Task: estimate the DFT-PBE result for Ti3Ta3Al2C4 (titanium tantalum aluminum carbide) (space group P3m1).
Answer: density of states within about 0.4 eV of the Fermi level 0.318 states/eV per atom

Task: estimate the B3LYP result for ScInN2 (space group P3m1) (-0.75% biaxial strain in the (0001) plane).
Answer: computed smallest direct gap 2.979 eV

Task: estimate the DFT-PBEsol result for GeSi5N8 (space group Pm) (+3% biaxial strain in the (010) plane).
Answer: lattice constant a 7.907 Å, lattice constant b 2.907 Å, lattice constant c 7.934 Å, density 3.410 g/cm³, mean distance to the nearest neighbour 1.767 Å and shortest distance from Ge to its first shell of neighbours 1.819 Å

Q: What does DFT-PBEsol give for the Pt-Ag-Cu-Al compound PtAgCuAl (space group Pmmm) (at 9 GPa)?
A: The density of states within about 0.2 eV of the Fermi level is 0.356 states/eV per atom and the mean Fermi velocity is 7.177 10⁵ m/s.

Q: What does LAK give for MgCd2S3 (magnesium cadmium sulfide) (space group Pmn21)?
A: The mean electron mass is 0.24 m_e.

Q: What does DFT-PBEsol give for HfZrTi4N6 (space group C2) (+2.25% shear strain between [001] and [010])?
A: The density of states within about 0.4 eV of the Fermi level is 0.406 states/eV per atom, the energy relative to the unstrained cell is 2.718 meV/atom and the shear stress is 3.956 GPa.

Q: What does DFT (r2SCAN) give for CdSnSiGeO7 (space group P1) (+2.4% uniaxial strain along [010], other dimensions held)?
A: The mean electron mass is 0.31 m_e.

Q: What does PBE+U give for Ba2FeNbO6 (barium iron niobium oxide) (space group P4/mmm) (-3% biaxial strain in the (110) plane) (remark: not the ground state)?
A: The density of states within about 0.2 eV of the Fermi level is 0.045 states/eV per atom, the spin polarisation near the Fermi level is 43.37 % and the largest spin moment on one atom is 4.178 μB.